{"formula": "beta-silicon carbide", "case": "indium substituting for silicon", "xc": "r²SCAN with HSE06 band edges", "remark": "further charges may be stable", "no. of unpaired electrons for defect charge 0": 1, "no. of unpaired electrons for defect charge -1": 0.00}
{"formula": "NbLi4KO5", "sg": "#2", "case": "fluorine substituting for oxygen, on the 2i (0.47, 0.16, 0.78) site", "xc": "r²SCAN with HSE06 band edges", "no. of unpaired electrons for defect charge +1": 0.00, "no. of unpaired electrons for defect charge 0": 1}